Task: estimate the RPBE//rev-vdW-DF2 result for the reaction Sc(Me-amd)Cp2(g) + 2 SiHCl3(g) → ScSi(s) + SiCl4(g) + 5/2 CpH(g) + 1/4 C2H2(g) + HCN(g) + 5/4 H2(g) + 1/2 N2(g) + 2 HCl(g) (Me-amd: N,N'-dimethylacetamidinate) (remark: this method missed its lab check, putting depositions too far uphill).
Answer: ΔE_elec of reaction 6.22 eV, Gibbs free energy change at 200 °C for gaseous reactants and products each at 1 bar 2.05 eV, Gibbs free energy change at 300 °C for gaseous reactants and products each at 1 bar 1.31 eV and Gibbs free energy change at 400 °C for gaseous reactants and products each at 1 bar 0.56 eV

Q: What does rev-vdW-DF2 give for the reaction Co(acac)3(g) + 2 SiH2I2(g) → CoSi2(s) + 3 CH3CCH(g) + 6 CO(g) + 9/2 H2(g) + 4 HI(g) (acac: acetylacetonate) (remark: this method missed its lab check, putting depositions too far uphill)?
A: The ΔE_elec of reaction is 15.92 eV, the Gibbs free energy change at 200 °C for gaseous reactants and products each at 1 bar is 3.86 eV, the Gibbs free energy change at 300 °C for gaseous reactants and products each at 1 bar is 1.73 eV and the Gibbs free energy change at 400 °C for gaseous reactants and products each at 1 bar is -0.40 eV.

Q: What does r²SCAN+rVV10//rev-vdW-DF2 give for the reaction 2 Ni(iPr-dad)2(g) + 3 Al(CH3CH(CH2)CH3)3(g) → Ni2Al3(s) + 9 CH3C(CH2)CH3(g) + 8 CH3CCH(g) + 8 HCN(g) + 33/2 H2(g) (iPr-dad: 1,4-diisopropyl-1,4-diazabutadiene) (remark: this method missed its lab check, putting depositions too far uphill)?
A: The ΔE_elec of reaction is 39.25 eV, the Gibbs free energy change at 200 °C for gaseous reactants and products each at 1 bar is 7.38 eV, the Gibbs free energy change at 300 °C for gaseous reactants and products each at 1 bar is 1.84 eV and the Gibbs free energy change at 400 °C for gaseous reactants and products each at 1 bar is -3.73 eV.

Q: What does RPBE//rev-vdW-DF2 give for the reaction Zr(CH3O)(MeCp)2(CH3)(g) + Si2H6(g) → ZrSi2(s) + MeCpH(g) + cyclo[C(CH2)CHCHCHCH](g) + 1/2 C2H4(g) + HCHO(g) + 4 H2(g) (MeCpH: 1-methylcyclopentadiene) (remark: this method missed its lab check, putting depositions too far uphill)?
A: The ΔE_elec of reaction is 3.58 eV, the Gibbs free energy change at 200 °C for gaseous reactants and products each at 1 bar is -0.26 eV, the Gibbs free energy change at 300 °C for gaseous reactants and products each at 1 bar is -0.95 eV and the Gibbs free energy change at 400 °C for gaseous reactants and products each at 1 bar is -1.64 eV.